Calculated properties

formula & case & method & result \\
\hline
subsurface hydrogen occupying an interstitial position in Al-terminated Al₃Ta(110) & 1.4 × 10¹⁴ H atoms/cm², most stable position in the 2.15–5 Å depth range & rev-vdW-DF2 & Δz of H from the topmost clean-surface atoms (positive outward) -3.80 angstrom; shortest H–Ta distance 1.83 angstrom; shortest H–Al distance 1.93 angstrom; partial charge on H from Bader analysis -1.08 e \\
one H atom in Ru(0001) (substitutional site, top surface layer) & H relaxed to one side of the vacancy, including the energy of vacancy formation & rev-vdW-DF2 & Δz of H from the topmost clean-surface atoms (positive outward) 0.95 angstrom; distance of H from the ideal lattice position 1.98 angstrom; shortest H–Ru distance 1.81 angstrom; partial charge on H from Bader analysis -0.23 e; max. host atom displacement 0.06 angstrom \\